Calculated properties

At the r2SCAN+rVV10 level, C13H11Cl2NO2S in P-1 shows a formation energy per atom of -0.16 eV atom⁻¹.
At the r2SCAN+rVV10 level, Ba2Pd2Bi in Immm shows a spectral reflectance R(λ) at 450 nm of 40 %, a spectral reflectance R(λ) at 550 nm of 41 %, a spectral reflectance R(λ) at 633 nm of 43 % and a spectral reflectance R(λ) at 650 nm of 42 %.
At the hybrid DFT (HSE06) level, C4H7GaO8 in Ibam shows a calculated band-gap energy of 6.43 eV.
According to r2SCAN+rVV10, C8H9F8N4NiP in P4/nmm has a spacing between the uppermost valence band and the next one of like spin of 0.00 eV.
According to DFT (r2SCAN), Ca2MgGa6 in P-3m1 has an average volume per atom of 20.4 Å³ per atom.
According to r2SCAN+rVV10, TiHTeI in R3m has an in-plane (ab) hole effective mass of 0.79 m0 and a hole effective mass along [001] of 1.1 m0.
According to r2SCAN+rVV10, CaBi2O(BO3)2 in Pnma has an EFG V_zz (Ca) of -3.15 ×10²¹ V/m², a Ca quadrupolar asymmetry parameter η_Q of 0.74, a size of the Ca NMR quadrupolar coupling C_Q of 3.11 MHz, a maximum calcium nuclear quadrupole resonance (NQR) frequency of 0.628 MHz, an EFG V_zz (Bi) of -49.5 ×10²¹ V/m² and a Bi quadrupolar asymmetry parameter η_Q of 0.43.
At the DFT (r2SCAN) level, the 99Ru Mössbauer effect in PaRu3Ga2 in P-3m1 shows an average isomer shift relative to Ru metal of -0.54 mm/s.